r²SCAN predicts that As substituting for Se (As_Se) in HgCdSe2 (I-42d) (1-in-16 replacement) has a substitution energy of 1.66 eV.